Computed values

Crystal	Space group	Case	Theory	CBM depth below vacuum [eV]
TaAsO5	P4/n	(100) surface, 10.0 Å film	DFT-HSE06	4.76